Calculated properties

We ran GGA-PBEsol on a (001) surface slab of YNi (about 11 Å thick) and found that its work function is 3.17 eV.

When the (001) tetragonal LuNi4As2 surface [P4_2/mnm] (3.7 Å film) is calculated with GGA-PBEsol, the density of states within about 0.2 eV of the Fermi level is 0.816 states/eV per atom.

We ran GGA-PBE on the (100) tetragonal HfO2 surface (5.3 Å film) and found that its electron affinity is 1.95 eV. Experiment gives HfO2 (phase not stated) an electron affinity of 2.7 eV.

When tetragonal YSc2N3 [I4/mmm] is calculated with PET-OMAD-S (machine-learned potential) (remark: without LO-TO splitting), the highest zone-center phonon is 602 cm⁻¹.

We ran GGA-PBE on monoclinic PdPtCo2O4 [P2/m] and found that its volume is 10.5 Å³ per atom.

We ran RPBE on the Hg_Na defect in cubic NaLi3H4 [Pm-3m] (1 in 8) (remark: doubtful: a missing or small moment may come from starting with too little spin, or none) and found that its net spin moment of the cell is 0.000 μB and its largest spin moment on one atom is 0.000 μB.

When a two-dimensional (2D) nanosheet of Hf2ZrS6 is calculated with r²SCAN, the ionization energy is 6.65 eV.

We ran GGA-PBEsol on a neutral Pt vacancy (next to 4 Ge, 4 Ni and 2 Si) in Pt2Ni2SiGe3 [Pm] (32-atom cell) and found that its density of states within about 0.4 eV of the Fermi level is 0.326 states/eV per atom.

We ran LDA on the (11-20) rhombohedral AlBNAs surface [R3m] (9.8 Å film) (remark: doubtful: it includes the strain energy of another functional's geometry) and found that its surface energy is 1.30 J/m².

When cubic BeZn3S4 [P-43m] is calculated with GGA-PBE, the static dielectric constant is 8.9.

When the Ge_Si^0 defect (4-fold site) in tetragonal Si5C4Ge [I-4] (40-atom cell) is calculated with r²SCAN, the calculated widest gap near the Fermi level is 1.194 eV and the calculated gap between filled and empty levels is 1.194 eV.

We ran LDA on the (10-10) NiAs-type NiBi surface (7.1 Å film) and found that its density of states within about 0.2 eV of the Fermi level is 0.940 states/eV per atom.

We ran GGA-PBEsol on a two-dimensional (2D) nanosheet of BiSb3O4Br4 (remark: doubtful: the cell and its end members may not have kept one structure) and found that its energy of mixing from BiOBr and SbOBr as such sheets is -5.095 meV/atom.

We ran r2SCAN0 on the Ag_Zn defect (site 1 of 2) in trigonal MgZnO2 [P3m1] (1 in 8) and found that its calculated widest gap near the Fermi level is 2.185 eV, its calculated gap between filled and empty levels is 0.000 eV, its net spin moment of the cell is 1 μB and its largest spin moment on one atom is 0.284 μB. As measured, Mg0.5Zn0.5O (alloy) has a band gap of 4.5 eV (film, metastable solid solution).

We ran LDA on the (11-20) trigonal NbSi2C3 surface [P3m1] (6.3 Å film) and found that its electron affinity is 4.27 eV.

When the Se_S^0 defect (site 3 of 3) in monoclinic Mo4Se4TeS3 [Cm] (24-atom cell) is calculated with r2SCAN+D3(BJ)-ATM, the calculated widest gap near the Fermi level is 0.861 eV and the calculated gap between filled and empty levels is 0.861 eV.